r2SCAN+SOC gives SrAg4Zn (space group P-6m2) (ε_biax = +3% in the (0001) plane) a volume of 21.8 Å³ per atom.